Calculated properties

* amorphous GeS2 network, one CO molecule, at one cell's bottleneck, in a ring of 8 Ge and 8 S atoms, centred 2.48 Å from the nearest atom of the undisturbed glass, closest contact O to S 2.95 Å: transition-state theory on r2SCAN+rVV10 (remark: not checked against measurements; a learned potential made the glass; uncertain by an order of magnitude or more; a real film may be far more permeable) log10 of the permeability in mol/(m s Pa) (that cell's, dilute gas, 25 °C) -23.6, log10 of the permeability in mol/(m s Pa) (that cell's, dilute gas, 200 °C) -20.4, log10 of the permeability in mol/(m s Pa) (that cell's, dilute gas, 400 °C) -18.6
* insertion channel of the gas-phase SiHCl + Al(CH3)2Cl reaction leading to Al(SiHCl2)(CH3)2: PW6B95-D3(BJ)//ωB97X-D3(BJ) reaction enthalpy at 298 K -116.5 kJ/mol
* amine-functionalized monoclinic HfO2(001) (3.8 bridging NH2 per nm², 3.8 bridging OH per nm²), band of the antisymmetric N-H stretch of NH2 bonded to two Hf (2 modes per cell) at the reacting site before the step N-H* + MoO2Cl2 → N-MoO2Cl* + HCl, 1.1 nm² supercell: GGA-PBEsol (remark: not checked against measurements) infrared intensity (per cell, field normal to the surface) 3.7 km/mol
* amorphous In-Ga-Zn-O (In:Ga:Zn = 2:2:1), O atom (neighbours Zn at 1.89 Å (which has 4 O), In at 2.03 Å (5 O), In at 2.17 Å (6 O)), no defects, quench #6, broadening = 1 eV, energy calibrated to expt. ZnO peak: r2SCAN with half a core hole (remark: not checked against measurements; a learned potential made the glass) peak cross-section of the O K-edge absorption (1st of 2 peaks) 0.83 Mb, peak cross-section of the O K-edge absorption (2nd of 2 peaks) 1.21 Mb